Computed values

At the HSEsol level, Zn$_{2}$(NH$_{2}$)F$_{3}$ (P222$_{1}$, No. 17) shows a calculated energy band gap of 5.22 eV.